r²SCAN run on GaSb [F-43m], under a constant hydrostatic tension of 2 GPa, in tension along [100], other stresses relaxed, stress and strain counted from the hydrostatic state finished: d(Ga–Sb) of the most stretched bond at tensile strain ε = 12.5% = 2.771 angstrom, d(Ga–Sb) of the most stretched bond at tensile strain ε = 15% = 2.791 angstrom, d(Ga–Sb) of the most stretched bond at tensile strain ε = 17.5% = 2.812 angstrom, d(Ga–Sb) of the most stretched bond at tensile strain ε = 20% = 2.835 angstrom, d(Ga–Sb) of the most stretched bond at tensile strain ε = 22.5% = 2.856 angstrom, d(Ga–Sb) of the most stretched bond at tensile strain ε = 25% = 2.877 angstrom